With DD-PBE0 on HSE06 geometries, we obtain for P on Si's site next to P on Si's site in Si2N2O (space group Cmc21) (charge +1, spin 1/2, about C1 symmetry, nucleus: P with 1 O at 1.50 Å and 3 N at 1.66 Å, part of the defect, 3.44 Å from the atom with the most spin) (remark: this charge is never the stable one; the isotropic part lacks core polarization) a ³¹P Fermi contact hyperfine constant of 44.5 MHz and a ³¹P anisotropic hyperfine coupling constant b (A∥ = a + 2b) of 9.52 MHz. With RPBE at r²SCAN's lattice, we obtain for carbon substituting for aluminum neighboring carbon substituting for aluminum (CAl–CAl) in alpha-alumina (space group No. 167) (Ci configuration in charge state -2) a C–C bond length at the defect of 1.312 Å. With LAK on r²SCAN geometries, we obtain for an O atom (bonded to 2 Ga and 1 Zn; 2.77 Å from the defect) at an O vacancy holding two H (charge 0; as two H on metals; the missing O was bonded to 3 Ga; nearest metals Ga at 1.9 Å, Ga at 2.1 Å, Ga at 2.6 Å, Ga at 3.0 Å and Ga at 3.4 Å) in amorphous Ga-Zn oxide (Ga:Zn = 5:1) (remark: such values missed their lab check; a learned potential made the glass; the sign means little, as η is near 1) a nuclear quadrupole coupling constant C_Q of ¹⁷O of -5.05 MHz. Calculations on CH3 adsorbed on the Si-terminated CoSi2(111) surface pre-covered by 5.4 Co nm⁻² (in-plane cell area 1.12 nm²) with rev-vdW-DF2 (remark: the program warned about an electronic state) yield a smallest bond length between C of the adsorbate and Si of the surface of 1.97 Å, a smallest bond length between C of the adsorbate and Co of the surface of 2.21 Å and a longest intra-adsorbate C-H bond length of 1.14 Å. Calculations on an added C atom (bonded to 1 C at 1.26 Å and 2 Si at 1.89 to 1.92 Å; 6.8 Å into the 4H-SiC from the interface at the Si face (0001) of 4H-SiC) at interstitial C (charge +2; 6.8 Å into the 4H-SiC from the interface at the Si face (0001) of 4H-SiC) in a stack of SiO2/4H-SiC (polar faces) with DFT-HSE06 (remark: one small model of the interface) yield an IAO-derived net atomic charge q(C) in the ground state of -0.27 e. With CCSD(T)//ωB97X-D3(BJ), we obtain for the gas-phase dissociative electron attachment e⁻ + SiCpMe3 → SiCpMe2⁻ + CH3 (remark: not checked against measurements) a reaction threshold energy from thermochemistry at 0 K of 2.62 eV. Calculations on SiH3Cl* → SiH2Cl* + H* on Si-terminated IrSi(011) (b < a < c) with 5.1 F nm⁻² preadsorbed (in-plane cell area 1.57 nm²) with harmonic transition-state theory on r²SCAN+rVV10//rev-vdW-DF2 (remark: the same calculation in rev-vdW-DF2 missed its lab check on clean surfaces' barriers; any barrier to entering the layer is left out) yield a log₁₀ of the reaction probability per gas-surface collision at 300 °C, without blocking by the layer of 0.0. Calculations on near-interface oxygen vacancy in a-La2O3/a-SiO2 (4.0 Å deep in the a-La2O3 layer measured from interface 2, bonded to 4 La) with DFT-r2SCAN (remark: one site in one model; not converged with the cell's size; the same calculation in HSE06 missed its lab check) yield an effective U for charge state 0 of 0.30 eV. With LDA on r²SCAN+rVV10 geometries, we obtain for a substrate-free ZrO2 film with a thickness of 6 cation layers, cut parallel to the (010) plane of the polar Pca21 crystal (polar axis c, 2×1 cell, bare, 2 Al for Zr and 1 O vacancy per 54 Å² cell, dopants in the middle layers) (remark: not checked against measurements; the doped film is only metastable; includes a rearrangement of a face) an energy of solution with corundum consumed and monoclinic ZrO2 released of 0.864 eV per Al and a doping-induced change in vacuum-level offset (absolute value) of 0.05 eV. Calculations on an O atom (bonded to 2 In and 2 Ga; 3.52 Å from the defect) at an O vacancy holding two H (charge +2; as one H on metal and a hydroxyl; the missing O was bonded to 1 In and 2 Ga; nearest metals Ga at 1.9 Å, In at 2.2 Å, Ga at 2.5 Å, Ga at 2.8 Å and Ga at 3.6 Å) in In-Ga-O in the amorphous phase (In:Ga at. ratio 1:2) with DFT-r2SCAN (remark: not checked against measurements; a learned potential made the glass; without the cell's charged background, about 0.2 eV higher per unit of positive charge; with the core hole its sign may differ) yield an initial-state ΔBE(O 1s) vs. the O mean in the defect-free film of 0.12 eV and a ΔEB(O 1s, initial state) with respect to the same site in the defect-free cell of 0.43 eV. Calculations on a C atom (bonded to O and Ru, and to Cu of the surface; one of 2 alike) of intact adsorbed RuCpEt(CO)2 on pristine Cu(111) (coverage 1.14 × 10¹⁴ cm⁻²) with r²SCAN+rVV10 yield an interatomic distance between bonded C and O atoms of 1.18 Å, an interatomic distance between bonded C and Ru atoms of 1.97 Å, a C–Cu bond length to the surface of 2.00 Å and a z − z(top heavy atom of the adsorbate-free surface) of 2.1 Å. With G0W0@ωB97X-D3(BJ)//ωB97X-D3(BJ), we obtain for gaseous BH (name: boron monohydride) an IE of occupied level 1, numbered from the top with degenerate levels merged of 9.7 eV and an IE of occupied level 2, numbered from the top with degenerate levels merged of 17.3 eV. Calculations on the reaction Sc(OH)* + F* + H2O(g) → Sc(OH)2* + HF(g) at a top Sc atom (originally bonded to 5 F) on ScF3(100) at its fivefold site (1.62 nm² cell) with RPBE//r²SCAN+rVV10 (remark: not checked against measurements; includes a rearrangement of the surface) yield a ligand-uptake reaction energy of 0.66 eV. Calculations on copper substituting for zinc neighboring an oxygen vacancy (CuZn–VO) in zinc oxide (0 charge state, S = 1/2, symmetry close to Cs) with DD-PBE0 on HSE06 geometries (remark: this charge is never the stable one) yield a summed spin population Σρ(Cu) of 0.76 electrons, a summed spin population Σρ(O) of 0.23 electrons and a summed spin population Σρ(Zn) of 0.01 electrons. With DFT-HSE06, we obtain for Zr on Hf's site next to a vacancy of O in monoclinic HfO2 (space group P21/c) (charge +1, spin 1/2, on the O site with 3 Hf at a mean 2.08 Å, about C1 symmetry, nucleus: O with 4 Hf at 2.11 to 2.31 Å, 4.39 Å from the atom with the most spin) an isotropic ¹⁷O HFCC of -12.2 MHz, a uniaxial hyperfine constant b of the oxygen-17 nucleus (A∥ = a + 2b) of -4.17 MHz, a ¹⁷O CQ of -0.74 MHz, a η of 0.80, a Voronoi atomic spin population ρ of 0.065 electrons and a PAW-sphere s spin population of the atom of 0.001 electrons. Calculations on a cadmium vacancy (VCd) in cadmium telluride (net magnetization 1 μB (q = -1), 0 μB (q = -2)) with HISS (remark: one charge is never the lowest (negative U); such values missed their lab check) yield a vertical luminescence energy for conduction-band electron capture, initial defect charge -1 of 0.85 eV and a vertical photoionisation energy for hole release from charge state -1 of 1.00 eV. Calculations on aqueous-phase Si–O bond scission in the SiO2 model cluster Si(OSiH3)3-OH by H2O with the assistance of ethylenediamine (EDA) (extra explicit waters: 3, etchant: 1 M, mechanism: associative) with r²SCAN-D4/SMD//B3LYP-D4 (remark: this method missed its lab check) yield a free-energy change at 25 °C on going from the separated reactants to the fourth transition state (in which Si–O breaks and H is transferred) of 41.5 kJ mol⁻¹ and a ΔG(separated reactants → product complex) at 25 °C of -4.7 kJ mol⁻¹. With RPBE//rev-vdW-DF2, we obtain for the elementary step HCOOH* ⟶ COOH* + H* on a Ru(0001) surface precovered with 4-isopropyltoluene at 0.6 nm⁻² (1.59 nm² cell, cymene: p-cymene) an activation energy from the adsorbed reactant of 0.46 eV and an ETS − E(separately adsorbed products) of 1.11 eV. With DD-PBE0 on HSE06 geometries, we obtain for carbon substituting for phosphorus neighboring a phosphorus vacancy (CP–VP) in indium phosphide (charge +1, spin 1/2, about Cs symmetry, nucleus: P with 4 In at 2.53 to 2.58 Å, 2.53 Å from the atom with the most spin) (remark: this charge is never the stable one; the isotropic part lacks core polarization) a ³¹P Fermi contact hyperfine constant of 23.8 MHz and a ³¹P anisotropic hyperfine coupling constant b (A∥ = a + 2b) of 13.6 MHz. With DFT-HSE06, we obtain for a near-interface V_Al in a pseudomorphic Al0.25Ga0.75N/GaN(0001) heterostructure (d = 6.1 Å into Al0.25Ga0.75N from interface 2, (000-1) N-face of GaN abutting Al0.25Ga0.75N, NN: 4 N) (remark: one site in one model; a metastable level; the defect moves or rebonds away from this site; a broken-symmetry spin state; this method missed its lab check; includes rebonding) an optical (vertical) defect level for charge +2 → +1, referenced to the valence band edge of GaN of 1.96 eV, an ionic relaxation energy in charge state +1 after a vertical transition from charge state +2 of 1.02 eV and a mass-weighted displacement ΔQ between charge states +2 and +1 of 11.8 amu^½ Å. With r²SCAN-D4//ωB97X-D3(BJ), we obtain for the gas-phase dissociative ionization e⁻ + SbH(tBu)2 → SbH(tBu) + tBu⁺ + 2 e⁻ (remark: not checked against measurements) a reaction threshold energy from thermochemistry at 0 K of 8.50 eV. With PBE0-D3(BJ)/SMD//B3LYP-D4, we obtain for the aqueous-phase reaction between CH3C(O)OOH and SiF(OH)(GeH3)2 forming CH3COOH and SiF(OH)(GeH3)(OGeH3) (undissociated species, c = 1 mol/L, pure H2O as implicit solvent only) (remark: checked against only a few measurements) a free-energy change ΔG from reactants to products at 25 °C of -454.7 kJ mol⁻¹. With LAK on r²SCAN geometries, we obtain for an O atom (bonded to 3 In and 1 Zn; 3.68 Å from the defect) at an O vacancy holding one H (charge -1; as H on metal; the missing O was bonded to 3 In and 1 Zn; nearest metals In at 2.0 Å, In at 2.0 Å, Zn at 2.3 Å, In at 2.5 Å and In at 3.7 Å) in In-Ga-Zn oxide (amorphous, 5:1:3 metal atomic ratio) (remark: such values missed their lab check; a learned potential made the glass; it may ionize in a larger cell; metals trap two of the electrons, and in HSE06 such forms are almost never as stable as charge +1) a nuclear quadrupole coupling constant C_Q of ¹⁷O of 1.40 MHz. Calculations on the reaction Sr-O + NH3 → Sr-NH2 + H-O of one molecule with one Sr-O bond in non-crystalline SrTiO3 (at one 2.5 Å bond picked as typical, with the attacked Sr bonded to 8 O, and the leaving O to 1 Ti and 4 Sr at angles of 87°, 95°, 104° and 105° to the bond, at the transition state) with r²SCAN+rVV10 (remark: a learned potential made the glass; other bonds change too; the attacked bond doesn't fully break) yield a Bader effective charge of the Sr being attacked of 1.61 e, an AIM charge on the departing oxygen atom of -1.35 e, a Bader charge on the N atom of the molecule of -1.35 e and a QTAIM charge of the transferred H atom of 0.56 e.